{"formula": "CuAl2", "sg": "P2/m", "case": "(001) slab, 19.7 Å film", "xc": "DFT-PBEsol", "DOS near EF (about ±0.2 eV) [states/eV per atom]": 0.340}
{"formula": "InZrCN", "case": "(110) film, about 9 Å thick (on the ordered crystal's own axes), with Tl for the outermost In", "xc": "DFT-PBEsol", "DOS near EF (about ±0.2 eV) [states/eV per atom]": 0.374}
{"formula": "orthorhombic platinum silicide", "sg": "Pnma", "case": "(010) slab, 9.1 Å film", "xc": "DFT-PBEsol", "DOS near EF (about ±0.2 eV) [states/eV per atom]": 0.372}
{"formula": "ordered Zr0.5Ti0.5GeSi", "sg": "C2", "case": "(100) slab, 8.7 Å film", "xc": "DFT-PBEsol", "DOS near EF (about ±0.2 eV) [states/eV per atom]": 0.518}